First-principles data

Q: What does DFT (PBEsol) give for CuInAsCl (No. 24) (+1.2% biaxial strain parallel to (001))?
A: The E_strained − E_unstrained is 0.970 meV atom⁻¹ and the average in-plane normal stress (+ tensile, − compressive) is 0.608 GPa.